Formula & System & Functional & Remark & Hf 4f7/2 BE (vs. E$_{vac}$ of the adsorbate-free surface, one-point calibration to experiment) [eV] \\
\hline
monoclinic HfO$_2$(001) hydroxylated to 7.6 bridged OH groups/nm² & surface Hf atom (bonded to 6 O, and to F of the adsorbate; 1.1 Å below the adsorbate-free surface's top heavy atom) beside reacted hexafluorobutadiene (turned into C4HF6 (with H from the slab, on Hf and O)), adsorbate coverage of 0.95 per nm² & r²SCAN ΔSCF on r²SCAN+rVV10 geometries & its lab check passed, but had no case like this; its calibration, in a metal, may not carry over; other products may be lower; less sure for a transition metal in a compound & 21.20 \\